According to RPA@r2SCAN, K2Rb2SeTe (space group R3m) has a mixing enthalpy with respect to R-3m Rb₄SeTe and R-3m K₄SeTe of 8.668 meV/atom.
According to DFT (r2SCAN), Mo₂P₃ (space group P-6m2) (ε_biax = +2.25% in the (0001) plane) has a lattice strain perpendicular to the (0001) planes of -1.200 %.
According to DFT (PBEsol), LiInSe2 (space group I41/amd) (remark: without LO-TO splitting) has a maximum zone-center phonon frequency (no LO-TO splitting) of 210 cm-1.
At the DFT (r2SCAN) level, ZrTiAs (space group I4/mmm) (at 10 GPa) shows a wavenumber of the lowest-lying optical phonon at the Brillouin zone centre (negative if imaginary) of 126.5 cm-1.
At the DFT (r2SCAN) level, CrGe2 (space group P6222) shows an atomic volume of 13.6 A^3/atom.
According to DFT (PBEsol), sodium hexafluorobismuthate (space group P312) has a c of 5.221 Å, a density ρ of 4.410 g/cm³ and a nearest-neighbor distance averaged over all atoms of 2.053 Å.
According to PET-OMAD-S+D3(BJ) (machine-learned potential), copper aluminium ditelluride (space group Pm) (external pressure of 0.5 GPa) (remark: doubtful) has an atomic volume of 22.7 A^3/atom.
At the DFT (r2SCAN) level, GeSiO₄ (space group Cmmm) (ε_biax = -0.8% in the (010) plane) shows a longest center-to-vertex distance in the Si coordination polyhedron of 1.789 Å and a lattice strain perpendicular to the (010) planes of 0.223 %.
According to DFT (LDA), SrCuGe₃ (space group I4mm) has an enthalpy of formation of -0.40 eV/atom.
At the hybrid DFT (HSE06) level, Sc₂SnSe₃S (space group Cm) shows an electron effective mass of 0.36 m₀.
According to DFT (r2SCAN), TaNbCo₄Al₆ (space group I4/mmm) (ε_biax = +1% in the (100) plane) has a c of 19.61 Å, a density ρ of 7.064 g/cm³, a nearest-neighbor distance averaged over all atoms of 2.507 Å, a shortest Co nearest-neighbour distance of 2.438 Å, a longest center-to-vertex distance in the Co coordination polyhedron of 2.482 Å and a lattice strain perpendicular to the (100) planes of -0.760 %.
According to DFT (PBEsol), RhCu₂ (space group P-62m) has a net spin moment of 0.02 μB per atom.